Computed values

crystal & space group & system & functional & remark & result \\
\hline
O$_{2}$* dissociation to 2 O* on Rh(111) + 1.3 hfac/nm² & - & 1.57 nm² cell, hfac: hexafluoroacetylacetonate & optB88-vdW//rev-vdW-DF2 & the same calculation in rev-vdW-DF2 missed its lab check on clean surfaces' barriers; the clean surface's cell may differ in width & transition-state energy relative to that on the clean surface, both referenced to the gas phase 0.04 eV \\
Si dangling bond (backed by three O) with Al in place of the Si near the interface of SiO2 on Si0.75Ge0.25(001) strained to Si & - & at a depth of 3.6 Å in amorphous SiO$_{2}$ from interface 2 & DFT-HSE06 & one site in one model; a hybrid's energy for a metal is a doubtful reference; not checked against measurements & passivation reaction energy (negative if exothermic) exchanging atoms with fcc Al and Si (Fermi level at mid-gap of Si0.75Ge0.25) -2.11 eV \\
CF4 adsorbed on bare monoclinic HfO2(001) & - & coverage 0.95 per nm², intact & ωB97M-V//r2SCAN+rVV10 & not checked against measurements; the surface is metastable, as it has a lower form & energy of adsorption, negative when adsorption is favorable -0.38 eV \\
α-Al2O3 & R-3c & Na on Al's site, charge -1, spin 1/2, about C1 symmetry, nucleus: Al with 6 O at 1.78 to 2.03 Å, 1.96 Å from the atom with the most spin & r2SCAN on HSE06 geometries & the sign means little, as η is near 1 & ²⁷Al nuclear quadrupole coupling constant (NQCC) 4.18 MHz \\
wurtzite AlN & P63mc & C on N's site next to S on N's site, charge 0 & DFT-r2SCAN & such values missed their lab check, which had only other elements & Al 2p binding energy shift relative to defect-free bulk in the initial-state approximation (single atom 1.3 Å from the defect centre) -0.42 eV; Al 2p binding energy shift relative to defect-free bulk in the initial-state approximation (single atom 2.1 Å from the defect centre) -0.52 eV; initial-state chemical shift of the Al 2p binding energy with respect to the defect-free host, averaged over 2 atoms located 2.7 Å from the center of the defect 0.28 eV; initial-state chemical shift of the Al 2p binding energy with respect to the defect-free host, averaged over 2 atoms located 3.0 Å from the center of the defect -0.73 eV; Al 2p binding energy shift relative to defect-free bulk in the initial-state approximation (single atom 3.7 Å from the defect centre) 0.38 eV; Al 2p binding energy shift relative to defect-free bulk in the initial-state approximation (single atom 4.3 Å from the defect centre) -0.03 eV \\
HfZrO4 & Pc & Ga on Hf's site next to Ga on Hf's site, polar orthorhombic phase, Hf and Zr in alternate (001) planes, charge -1, spin 1/2, about C1 symmetry, nucleus: Ga with 6 O at 1.90 to 2.16 Å, part of the defect, 1.9 Å from the atom with the most spin & DFT-HSE06 & this charge is never the stable one & e²qQ/h for ⁶⁹Ga -19.0 MHz; η 0.70; Voronoi atomic spin population ρ -0.011 electrons; s contribution to the site's PAW-sphere spin magnetisation -0.007 electrons; N$_{p}$↑ − N$_{p}$↓ in the atom's PAW sphere -0.008 electrons; integrated d spin density inside the atomic PAW sphere 0.001 electrons \\
α-cristobalite SiO2(101) with 4.9 single silanols per nm² & - & C atom (in a molecule with no bond to the surface; bonded to 3 H and C; one of 3 alike) of intact adsorbed B(OEt)3, coverage 0.61 per nm² & HSE06 ΔSCF on r2SCAN+rVV10 geometries & not checked against measurements & core-level C 1s binding-energy shift (relative to C bonded to 3 H and C in gaseous B(OEt)3) 0.22 eV \\
second transition structure along the aqueous pathway for H$_{3}$PO$_{4}$-facilitated Si–O scission by water in SiO$_{2}$ modeled as a Si(OSiH$_{3}$)$_{2}$Cl-OSiH$_{3}$ cluster & - & 3 further explicit waters, etchant at 1 mol/L, associative path; at this point: 2 H transfers & ωB97M-V/SMD//B3LYP-D4 & a structure keeps a stray imaginary mode & Wiberg index of the scissile Si–O bond to the leaving group 0.46; intrinsic atomic orbital partial charge on the central silicon atom 1.78 e; IAO charge q(O) of the leaving atom -0.91 e \\